DFT results

- Mg2Ag2In (space group P4/mbm): DFT-HSE06 (remark: doubtful: it includes the strain energy of another functional's geometry) ΔEf -0.17 eV/atom
- Ca2TeCl2 (space group P-3m1), Sb substituting for Te, 1 in 6: r²SCAN+D3(BJ) (remark: doubtful: it relaxed to a cell whose proportions differ from the given one's by over 8%) calculated widest band gap in the vicinity of the Fermi level 2.170 eV, calculated energy separation between the highest filled and lowest empty states 0.000 eV
- SrAgP (space group P6_3/mmc), (11-20)-oriented surface, 4.4 Å film: DFT (LDA) ionization energy 3.49 eV
- β-Cr2N (space group P-31m), In(Cr), 1 in 18: DFT-r2SCAN electronic DOS in a window of about ±0.4 eV centered on the Fermi energy 0.986 states/eV per atom
- TiRh2Al3 (space group P4/mmm), (110) surface, 4.2 Å film: DFT-PBEsol surface energy 2.01 J/m^2
- Ag2Sn2SiGeSe8 (space group C2): MACE-MPA-0 (machine-learned potential) atomic volume 29.4 Å3/atom
- CrSCl (space group P3m1), two-dimensional (2D) nanosheet, 1 layer: HISS (remark: doubtful) CBM depth below vacuum 4.72 eV
- Mo2SSe2Te (space group P3m1): rMGGAC calculated widest band gap in the vicinity of the Fermi level 0.477 eV, calculated energy separation between the highest filled and lowest empty states 0.477 eV
- CsVAsPS7 (space group P1): DFT-PBEsol net spin moment 0.18 μB/atom
- chalcopyrite CdGeAs2 (space group I-42d), Sb(As), 1 in 16: DFT-r2SCAN unit cell dimension a 6.015 angstrom, cell length c 11.33 angstrom, average distance from the dopant site to its 4 nearest neighbors 2.689 angstrom, relative variation of the volume per atom 1.465 %
- ZrVS4 (space group Pc), (010) surface, 18.1 Å film: DFT-PBEsol net spin moment 0.17 μB/atom
- Ca3Mg2Al7 (space group C2/m), Hg(Al) (6-fold site), 1 in 21: PET-OMAD-S (machine-learned potential) energy of substitution -0.23 eV
- HfNiAuAl (space group P-3m1), neutral Hf vacancy, 32-atom cell, from the pure elements: DFT-PBEsol defect formation enthalpy ΔHf 3.45 eV
- SnGeSSe (space group Pm), Bi(Ge) (next to 2 S and 1 Se), 12.5% Bi: r²SCAN+rVV10 unit cell dimension a 4.496 angstrom, lattice parameter b 3.962 angstrom, cell length c 10.96 angstrom, average distance from the dopant site to its 3 nearest neighbors 2.804 angstrom, relative variation of the volume per atom 1.275 %
- MgScZn3 (space group P21/m), neutral Mg-on-Zn antisite (3-fold site), 40-atom cell, from the pure elements: PET-OMAD-S (machine-learned potential) defect formation enthalpy ΔHf 0.78 eV
- Zn2SiF8 (space group C2/m), (001)-oriented surface, 8.5 Å film: DFT-r2SCAN surface energy 0.24 J/m^2